Calculated properties

Crystal; Symmetry; Case; Functional; Remark; Result
scandium orthoaluminate; -; (010)-oriented film, about 8 Å thick (on the ordered crystal's own axes), with Ga for the outermost Sc; SOGGA; -; ionization energy 6.31 eV
Ag10Te4SeS; C2, monoclinic; -; WC; doubtful: it includes the strain energy of another functional's geometry; energy of mixing from Ag5Te2Se and Ag5Te2S in the C2/c structure -0.030 meV/atom
Zr3Pt2PdZn3; P-62m, hexagonal; (10-10)-oriented surface, 6.2 Å film; DFT (PBEsol); -; surface energy 2.19 J/m²
YSc4; I4/mmm, tetragonal; (110)-oriented surface, 7.0 Å film; DFT (PBEsol); -; surface energy 1.20 J/m²
Ga3Al2P4Sb; Cm, monoclinic; (010)-oriented surface, 3.9 Å film; HSE06 hybrid DFT; -; calculated band gap 2.51 eV
VIr8Ni2; C2/m, monoclinic; (100)-oriented surface, 6.5 Å film; r2SCAN meta-GGA; -; "mean distance to the nearest neighbour 2.542 Å; distance between the film's outermost nuclei 5.482 Å; shortest distance between two atoms 2.499 Å"
Zr2NiS4; Cm, monoclinic; (010)-oriented surface, 5.5 Å film; HSE06 hybrid DFT; -; "mean distance to the nearest neighbour 2.306 Å; distance between the film's outermost nuclei 3.995 Å; shortest distance between two atoms 2.098 Å"
PdNiCu2; R-3m, rhombohedral; -; HSEsol; -; calculated band gap 0.00 eV
Mn2Ge; P63/mmc, hexagonal; (10-10)-oriented surface, 14.2 Å film; HISS; doubtful; work function 4.14 eV
La2RuAgC; P4/mmm, tetragonal; neutral La(i), 30-atom cell; r2SCAN+SOC; -; density of states within about 0.4 eV of the Fermi level 0.584 states/eV per atom
Y8BTe4S3; R-3m, rhombohedral; -; HSE06 hybrid DFT; -; density of states within about 0.4 eV of the Fermi level 0.266 states/eV per atom
Zr2TaGe2; P4/mbm, tetragonal; (100)-oriented surface, 3.5 Å film; WC; -; density of states within about 0.2 eV of the Fermi level 1.488 states/eV per atom